DFT results

[RPBE//r2SCAN+rVV10] amorphous-phase SiO2, θ(F) = 4.1 nm⁻², ligand transfer F* + HCl → Cl* + HF, which hands Cl to a top Si atom (originally bonded to 3 O and 1 F), lateral cell area of 1.45 nm² (remark: not checked against measurements; one patch of a glass that a learned potential made): adsorption energy E_ads prior to reaction, with negative values for exothermic adsorption = 0.16 eV, energy change of reaction, separated reactants to products after desorption = 0.52 eV, energy of the adsorbed products relative to the separated reactants, before desorption = 0.53 eV, desorption energy of the volatile product = -0.01 eV
[r2SCAN+rVV10] Si(111) with one H on each top Si atom, etch step (*Si)SiH2F + HF(g) → *SiH + SiH2F2(g) (HF breaking the last Si-Si back bond), lateral cell area of 1.15 nm² (remark: not checked against measurements): adsorption energy E_ads prior to reaction, with negative values for exothermic adsorption = -0.31 eV, energy change of reaction, separated reactants to products after desorption = -1.32 eV, energy of the adsorbed products relative to the separated reactants, before desorption = -1.42 eV, desorption energy of the volatile product = 0.10 eV
[r2SCAN+rVV10] Si(001)-(2×1):H surface, apart from the reacting sites, reaction SiCl4(g) → SiCl3* + Cl* (dissociative adsorption) at the two atoms of one dimer (bare Ge and bare Ge), 2.36 nm² slab cell (remark: not checked against measurements): E_ads of the unreacted molecule (negative = bound) = -0.42 eV, overall reaction energy, from the separated reactants to the product = -1.83 eV
[HSE06-D3(BJ)//r2SCAN+rVV10] Cl/Ge(111), reaction H2(g) + Cl* → H* + HCl(g) (exchange with a surface group; the two bonds swap partners) at a surface Ge atom, 1.25 nm² slab cell (remark: not checked against measurements): E_ads of the unreacted molecule (negative = bound) = -0.04 eV, energy change on going from the separated reactants to the separated products = 0.50 eV, E(adsorbed products) − E(separated reactants), before desorption = 0.28 eV, desorption energy of the gas-phase product = 0.22 eV
[rev-vdW-DF2//r2SCAN+rVV10] hydroxylated m-HfO2(-111) (2.3 terminal OH nm⁻², 2.3 bridging OH nm⁻²), reaction O-H* + Hf(NEt2)4 → O-Hf(NEt2)3* + HNEt2 (first ligand exchange), 1.31 nm² slab cell (remark: not checked against measurements): E_ads of the unreacted molecule (negative = bound) = -1.61 eV, energy change on going from the separated reactants to the separated products = -2.10 eV, E(separated products, best site found) − E(separated reactants) = -2.39 eV, E(adsorbed products) − E(separated reactants), before desorption = -1.85 eV
[ωB97M-V//r2SCAN+rVV10 with a CCSD(T) cluster correction] β-Si3N4(0001) with 6.0 NH2 and 6.0 NH per nm², reaction N-H* + SiMe3Cl → N-SiMe2Cl* + CH4 (first ligand exchange), 1.50 nm² cell (remark: not checked against measurements): E_ads of the unreacted molecule (negative = bound) = -0.47 eV, energy change on going from the separated reactants to the separated products = -1.12 eV, E(adsorbed products) − E(separated reactants), before desorption = -1.29 eV, desorption energy of the gas-phase product = 0.17 eV
[HSE06-D3(BJ)//r2SCAN+rVV10] bare amorphous InGaZnO4, etch step *ZnBr + HBr(g) → *ZnBr-Br + H (on 1 O) (HBr splitting its H-Br bond; once the site has reacted with 1 HBr), at a site with one Zn that starts bonded to O at 1.95, O at 2.03, O at 2.04 and Br at 2.41 Å, 1.16 nm² cell (remark: not checked against measurements; one patch of a glass that a learned potential made): adsorption energy ΔE_ads of the unreacted species (more negative = more strongly bound) = -0.34 eV, energy of the product state with respect to the non-interacting reactants = -0.98 eV
[RPBE//r2SCAN+rVV10] amorphous-phase Al2O3, θ(F) = 7.2 nm⁻², ligand transfer F* + Hacac → acac* + HF, which hands acac to a top Al atom (originally bonded to 2 O and 2 F), lateral cell area of 1.11 nm² (remark: not checked against measurements; one patch of a glass that a learned potential made; the surface is metastable, as it has a lower form): adsorption energy E_ads prior to reaction, with negative values for exothermic adsorption = -0.91 eV, energy change of reaction, separated reactants to products after desorption = 0.04 eV, energy of the adsorbed products relative to the separated reactants, before desorption = 0.47 eV, desorption energy of the volatile product = -0.43 eV, reaction energy from the separated reactants to the separated products, in the surface's lowest form found = 0.20 eV
[ωB97M-V//r2SCAN+rVV10] bare (001) surface of monoclinic WO3, ligand transfer O* + NbF5 → O-NbF4* + F*, which hands F to a top W atom (originally bonded to 5 O), lateral cell area of 1.08 nm² (remark: not checked against measurements): adsorption energy E_ads prior to reaction, with negative values for exothermic adsorption = -1.56 eV, energy of reaction at the most stable site found, referenced to the separated reactants = -1.04 eV
[r2SCAN+rVV10] AlN(0001)-(2×2)-Al_ad, clean surface, reaction GeH4(g) → GeH3* + H* (dissociative adsorption; GeH3 goes to the Al rest atom and H to the Al adatom) at an adatom and the nearest rest atom (bare Al and bare Al), 1.00 nm² slab cell (remark: not checked against measurements): E_ads of the unreacted molecule (negative = bound) = -0.53 eV